First-principles data

DFT-HSE06 predicts that rhombohedral Cd2Mg5S7 (R3m) has a theoretical band gap of 3.3 eV.